Simulation summary

Within DFT-r2SCAN, IrRhS₃ in R-3 is found to have a volume of 16.4 A^3/atom.

Li2MgGeO4 in P2/c was studied in DFT-r2SCAN, where its volume equals 8.6 A^3/atom.

Sn₂KBr₅ in I4/mcm was studied in DFT-r2SCAN, where its volume equals 32.6 A^3/atom.

BiTe₂ in P4/nmm (spin polarisation off) was studied in DFT-r2SCAN, where its volume equals 31.9 A^3/atom.

Within r2SCAN+rVV10, HgZnTe2 in I-42d is found to have a volume of 31.2 A^3/atom.

Within r2SCAN+rVV10, InBi₃S₆ in R3m is found to have a volume of 25.2 A^3/atom.

BeNb₂N in Cmcm was studied in DFT-r2SCAN, where its volume equals 11.8 A^3/atom.

InHg₂Li in Fm-3m was studied in DFT (LDA), where its volume equals 20.1 A^3/atom.

Within DFT-PBE, Tl2BaTe2O8 in R-3m is found to have a volume of 19.7 A^3/atom.

Within DFT-r2SCAN, WCoP in P4/nmm is found to have a volume of 12.1 A^3/atom.

Sn₂ZrSeS₅ in P3m1 was studied in r2SCAN+rVV10, where its volume equals 23.4 A^3/atom.

Within r2SCAN+rVV10, K2NaBi in P63/mmc is found to have a volume of 38.7 A^3/atom.